compound, system, theory, remark, result
interstitial Ir in amorphous WO3, "charge state +3, averaged over the lowest-energy site in each cell", r²SCAN, a learned potential made the glass, Bader partial charge of iridium 1.68 e; N↑ − N↓ 1 μ_B
"In-Ga-Zn oxide (amorphous, 3:1:2 metal atomic ratio)", "O atom (neighbours Ga at 1.85 Å (which has 4 O), Zn at 2.00 Å (3 O), In at 2.05 Å (5 O), Zn at 2.42 Å (6 O); 2.78 Å from the defect) at an O vacancy (charge 0; the missing O was bonded to 1 In and 2 Zn; nearest metals Zn at 1.7 Å, Zn at 1.8 Å, In at 1.8 Å, In at 3.2 Å and Ga at 3.5 Å), spectral broadening 1 eV, measured ZnO peak used as the energy calibration standard", r2SCAN with a full core hole, not checked against measurements; a learned potential made the glass, "O K-edge absorption cross section at the 1st of 5 peaks 1.06 Mb; absolute height of the 2nd of 5 peaks in the oxygen K-edge absorption spectrum 0.98 Mb; O K-edge XANES peak cross-section (peak 3 of 5) 0.64 Mb; O K-edge NEXAFS peak height (absolute cross section, 4th of 5 peaks) 0.63 Mb; O K-edge NEXAFS peak height (absolute cross section, 5th of 5 peaks) 0.36 Mb"
gas-phase protolysis Rh(EtCp)(chd) + HCl → Rh(chd)Cl + EtCpH, "EtCpH: 1-ethylcyclopentadiene, chd: 1,3-cyclohexadiene", ωB97M-V//ωB97X-D3(BJ), -, "transmission coefficient κ (Eckart tunneling, highest TS, 100 °C) 1; transmission coefficient κ (Eckart tunneling, highest TS, 200 °C) 1; transmission coefficient κ (Eckart tunneling, highest TS, 300 °C) 1; transmission coefficient κ (Eckart tunneling, highest TS, 400 °C) 1"
decomposition of chemisorbed or physisorbed CHCHCHCHC to surface-bound CCHCHCHC and H on Al/Ru-terminated RuAl(110), -, rev-vdW-DF2, not checked against measurements, reaction energy at infinite separation of the adsorbed species -0.61 eV
amorphous Ga2O3, "O atom (neighbours Ga at 1.81 Å (which has 4 O), Ga at 1.86 Å (5 O), Ga at 2.08 Å (4 O); 2.18 Å from the defect) at an O vacancy (charge 0; the missing O was bonded to 3 Ga; nearest metals Ga at 1.4 Å, Ga at 1.7 Å, Ga at 2.3 Å, Ga at 3.0 Å and Ga at 3.6 Å), spectral broadening 1 eV, measured ZnO peak used as the energy calibration standard", r2SCAN with half a core hole, not checked against measurements; a learned potential made the glass, O K-edge absorption cross section at the 1st of 3 peaks 0.93 Mb; absolute height of the 2nd of 3 peaks in the oxygen K-edge absorption spectrum 1.04 Mb; O K-edge XANES peak cross-section (peak 3 of 3) 0.48 Mb
perovskite SrZrO3 with 1 Bi for Sr and 1 Li for Sr in 8 formula units, "lowest arrangement found, stress-free, space group Pm, pseudocubic axes a ≤ b ≤ c, single domain at 0 K and fixed strain", r2SCAN+rVV10 with PBEsol's Born charges and ε∞, "this method missed its lab check; another form of the cell is lower in this method; the cell is polar, so this may be a frozen ferroelectric's response", minimum principal static relative permittivity 33.3; second-largest eigenvalue of the total (electronic + ionic) dielectric tensor 34.4; largest eigenvalue of the static dielectric tensor 49.4
AbA–BcB stacking of bilayer MoSSe with its S-Mo-Se sheets in S-to-S contact, "at 8 GPa vertical pressure, sites listed from the bottom up, capitals for anions", optB86b-vdW, not checked against measurements, "change in electrostatic potential from the bottom vacuum to the top vacuum -156.3 mV; interlayer shear frequency ωS in the rigid-layer model 36.9 1/cm; wavenumber of the rigid-layer breathing mode 65.8 1/cm; energy difference between the two topmost valence bands at K 169 meV; ΔV (electrostatic potential averaged over atomic sites, top layer − bottom layer) -152.5 mV"
gaseous MoOBr3, name: tribromooxomolybdenum, G0W0@ωB97X-D3(BJ)//ωB97X-D3(BJ), not checked against measurements, "binding energy of occupied level 13 counted down from the HOMO, degenerate levels counted once 14.7 eV; binding energy of occupied level 14 counted down from the HOMO, degenerate levels counted once 14.8 eV; binding energy of occupied level 15 counted down from the HOMO, degenerate levels counted once 24.4 eV; binding energy of occupied level 16 counted down from the HOMO, degenerate levels counted once 29.1 eV"
HCOO adsorbed on Ru(0001) precovered with 5.9 CH3 per nm², 1.02 nm² cell, rev-vdW-DF2, -, Bader charge on the adsorbate (net) -0.64 e; ΔΦ_ads 0.22 eV; highest unscaled harmonic adsorbate frequency ω_max 2924 1/cm
indium interstitial close to the amorphous Al2O3/amorphous InGa3Zn2O8 interface, "4.9 Å deep in the amorphous Al2O3 measured from interface #2, number of O bonds 5 for charge +3 e and 2 for charge +1 e", HSE06, one site in one model; one charge is only metastable; includes a wider rearrangement of the stack; the defect moves or rebonds away from this site; this method missed its lab check, defect level (+3/+2) above EV of a-InGa3Zn2O8 3.18 eV; E_CBM(a-InGa3Zn2O8) − ε(+3/+2) -0.32 eV; defect level (+3/+2) above EV of a-Al2O3 2.89 eV; E_CBM(a-Al2O3) − ε(+3/+2) 2.54 eV; defect level (+3/+1) above EV of a-InGa3Zn2O8 3.06 eV; E_CBM(a-InGa3Zn2O8) − ε(+3/+1) -0.20 eV
transition state for diffusion of F into the Al-terminated θ-CuAl2(001) surface, "5.5 fluorine adatoms per square nanometer (4 per cell), all left on the surface but the most weakly bound, which is between its best surface site and its best buried site no deeper than 2.15 Å", rev-vdW-DF2, the saddle leads to a state with another adatom moved, greatest distance moved by a host atom under the combined influence of the cell's F atoms 0.77 angstrom; elastic energy stored in the cell's host lattice by all its fluorine atoms 1.20 eV
alpha-aluminum oxide, "C substitutional on Al next to an O vacancy, total spin moment of 0 μB in the +3 charge state and 1 μB in the +2 charge state, with a metastable structure in the +2 charge state", DD-r2SCAN + one-dimensional multiphonon theory with HSE06 coupling, "it has rearranged away from the named sites; one charge is never the lowest (negative U); an unsure charge correction; from an extrapolated curve; other routes probably dominate; such values missed their lab check badly, and real capture can be far faster", "direct nonradiative multiphonon electron capture cross section at room temperature, initial charge state +3 9.3e-24 cm²"
gaseous ZrMe4, name: tetramethylzirconium, binary-encounter-Bethe (BEB) theory on G0W0 levels//ωB97X-D3(BJ), not checked against measurements, "kiz (Maxwellian, Te = 2 eV) 6.6e-16 m³/s; kiz (Maxwellian, Te = 3 eV) 5e-15 m³/s; kiz (Maxwellian, Te = 5 eV) 3e-14 m³/s; kiz (Maxwellian, Te = 10 eV) 1.5e-13 m³/s"
"NH2/NH-terminated β-Si3N4(0001) (6.0 and 6.0 nm⁻², respectively)", "etch step (*N)2(*NH)Si(NH2) + HI(g) → (*N)2(*NH)SiI + NH3(g) (HI replacing NH2), 1.50 nm² supercell", r2SCAN+rVV10, this method missed its lab check on barriers; a higher saddle may lie on the way; the saddle covers only a later part of the step; the saddle may be that of another motion, activation energy from the adsorbed state 1.94 eV
"In-Ga-Zn oxide (amorphous, 4:1:1 metal atomic ratio)", "O atom (neighbours Zn at 2.00 Å (which has 4 O), In at 2.14 Å (6 O), In at 2.18 Å (6 O), In at 2.18 Å (5 O)), quenched sample no. 5, free of defects, convolved with a 1 eV broadening function, energies calibrated on the observed peak of ZnO", r2SCAN with a full core hole, such values missed their lab check; a learned potential made the glass, "oxygen K-edge XAS onset (0.25 Mb cross-section threshold) 531.46 eV; intensity-weighted mean energy of the O K-edge absorption (528–548 eV) 538.69 eV; X-ray absorption peak energy Ep (O K edge, 1st of 3 peaks) 533.2 eV; energy position of oxygen K-edge XANES peak 2 of 3 535.8 eV; O K-edge XAS peak energy E_peak (3rd of 3) 539.2 eV"
"AlN in the flat-layer P6_3/mmc-type hexagonal structure (planarity imposed), with Zn on 16.7% and Hf on 16.7% of cation sites", "in-plane cell vectors of the wurtzite phase's (0001) plane scaled by +1% biaxial strain, one special quasi-random Al32Zn8Hf8N48 cell", r²SCAN, not checked against measurements, relative energy with respect to the wurtzite film 261.7 meV per formula unit